DFT results

Si(100)-(2×1) surface with every surface dimer terminated by one H per atom, etch step (*Si)SiF3 + HF(g) + NH3(g) → *SiH + NH3(g) + SiF4(g) (HF breaking the last Si-Si back bond, with NH3 as the proton's relay; once the site has reacted with 2 HF), 1.18 nm² slab cell; r2SCAN+rVV10; d(Si–H) of the new bond in the product: 1.48 Å